Calculated properties

Compound, Space group, System, Method, Adsorption energy of O by RPBE [eV]
MoCo3Ni8, R-3m, "(0001) surface, slab: large", RPBE, 0.35